Computed values

[RPBE//rev-vdW-DF2] the reaction CH3CH2I* → CH3CHI* + H* on Ru(0001) precovered with 2.5 acac per nm², 1.59 nm² cell, acac: acetylacetonate (remark: not checked against measurements): surface reaction energy ΔE, each adsorbate in its own cell = 0.06 eV
[RPBE//r2SCAN+rVV10] bare β-Si3N4(0001), reaction H2O → OH* + H* (dissociative adsorption), cell area 1.50 nm² (remark: not checked against measurements): reaction energy referenced to the separated reactants, for the most favourable site found = -3.36 eV
[rev-vdW-DF2] reaction hfac* → CF3CCHC(CF3)O* + O* on Al/Cu-terminated θ-CuAl2(101), hfac: hexafluoroacetylacetonate (remark: not checked against measurements; the surface itself rearranges): surface reaction energy ΔE, each adsorbate in its own cell = -1.40 eV
[ωB97M-V//r2SCAN+rVV10] anatase TiO2(001) surface hydroxylated with 4.7 singly coordinated (terminal) OH per nm², reaction O-H* + O-Ti(C5H5)(NMe2)2* → (O)2Ti(C5H5)(NMe2)* + HNMe2 (later ligand exchange; following O-H* + TiCp(NMe2)3 → O-Ti(C5H5)(NMe2)2* + HNMe2; the grafted Ti is bonded to one O of the surface), 1.28 nm² supercell (remark: not checked against measurements): reaction energy ΔE_r to the isolated products = 0.02 eV, reaction energy to the adsorbed products, before desorption = 0.02 eV, energy cost of desorbing the gaseous product from the surface = 0.00 eV
[rev-vdW-DF2] CCCHCHCO* → CHCHCC* + CO* on Rh(100) (remark: not checked against measurements): surface reaction energy ΔE, each adsorbate in its own cell = -0.46 eV
[r2SCAN+rVV10] hydrogen-terminated germanium (111) with one Ge-H bond per top-layer atom, etch step (*Ge)GeBr3 + Br2(g) → *GeBr + GeBr4(g) (Br2 breaking the last Ge-Ge back bond), cell area 1.25 nm² (remark: not checked against measurements): ΣE(isolated products) − ΣE(isolated reactants) = -1.69 eV
[RPBE//rev-vdW-DF2] the reaction Al(CH3CH(CH2)CH3)3Cl* → Al(CH3CH(CH2)CH3)2Cl* + CH3CH(CH2)CH3* on Al/Ru-terminated RuAl(110) (remark: this method puts whole depositions too far uphill): surface reaction energy ΔE, each adsorbate in its own cell = -1.07 eV
[r2SCAN+rVV10] amorphous GeSe, reaction Ge-Ge + HCl → Ge-Cl + H-Ge of one molecule with one Ge-Ge bond, at one 2.52 Å bond picked as typical, with the attacked Ge bonded to 4 Ge, and the leaving Ge to 2 Se and 2 Ge at angles of 85°, 114° and 120° to the bond (remark: this method missed its lab check on reaction energies; a learned potential made the glass; other bonds change too): energy of the product minus that of the free molecule plus the empty glass = 1.29 eV